At the PBEsol ΔSCF on r²SCAN geometries level, a B–B defect pair (B_Mg–B_Mg) in B1 magnesium oxide (charge +2, atom: Mg with 6 O at 2.00 to 2.19 Å and 1 B at 2.41 Å, 2.4 Å from the defect) (remark: such values missed their lab check, which had only other elements; the frozen core may make Mg's shifts 10 to 20% too large) shows a binding-energy shift of the Mg 2p photoemission peak from its position in the defect-free material of 0.91 eV.
At the r²SCAN ΔSCF level, a Mg–Si defect pair (Mg_Ga–Si_Ga) in ZB gallium arsenide (charge 0, atom: Mg with 4 As at 2.53 to 2.57 Å, part of the defect) (remark: such values missed their lab check, which had only other elements; one k-point can split like atoms by about 0.3 eV; the frozen core may make Mg's shifts 10 to 20% too large) shows a Mg 2p BE shift referenced to the magnesium-on-gallium defect with charge -1 of 0.31 eV, a Mg 2p BE shift due to initial-state effects, relative to the Mg-on-Ga defect at q = -1 of 0.30 eV and a final-state contribution to the Mg 2p core-level shift relative to Mg on the Ga site in charge state -1 of 0.01 eV.